At the r²SCAN level, an O atom (bonded to 3 In and 1 Zn; 2.80 Å from the defect) at an O vacancy (charge +2; the missing O was bonded to 2 In and 1 Zn; nearest metals In at 2.0 Å, In at 2.1 Å, Zn at 2.8 Å, Zn at 3.3 Å and Zn at 3.5 Å) in amorphous indium-zinc oxide (1:1 In:Zn) (remark: not checked against measurements; a learned potential made the glass; without the cell's charged background, about 0.2 eV higher per unit of positive charge; with the core hole its sign may differ) shows an initial-state O 1s binding energy relative to the average for oxygen in the defect-free film of 0.46 eV and a ΔE_B(O 1s, initial state) with respect to the same site in the defect-free cell of 0.44 eV.

At the harmonic transition-state theory on RPBE//rev-vdW-DF2 level, the reaction Al(N(CH3)2)(C2H5)2* → Al(N(CH3)2)(C2H5)* + C2H5* on Al/Sc-terminated Al3Sc(111) shows a log₁₀ of the forward rate constant k_f (s⁻¹) at 200 °C of 7.4, a log₁₀ of the forward rate constant k_f (s⁻¹) at 300 °C of 8.4, a log₁₀ of the forward rate constant k_f (s⁻¹) at 400 °C of 9.1, a log10 of the reverse reaction rate per site in s⁻¹ at unit coverages and 300 °C of 5.7 and a log10 of the reactive sticking coefficient at 300 °C of -9.2.

At the B2GP-PLYP-D3(BJ)//ωB97X-D3(BJ) level, the gas-phase ion-pair formation e⁻ + Ta(NtBu)(NEt2)3 → Ta(NtBu)(NEt2)2⁻ + NEt2⁺ (rearranged) + e⁻ (remark: not checked against measurements) shows a thermochemical threshold at 0 K of 8.72 eV.

According to RPBE at r2SCAN's lattice, a vacancy of Hf next to interstitial H in monoclinic HfO2 (P21/c) (charge -3, C1 symmetry) has a H–O bond length at the defect of 1.000 Å and a H···A distance (A = nearest acceptor faced by the defect H, here O) of 1.72 Å.